First-principles data

PET-OMAD-S (machine-learned potential) run on AuIn2Pd (space group P4/mmm, #123) finished: volume = 18.3 Å³ per atom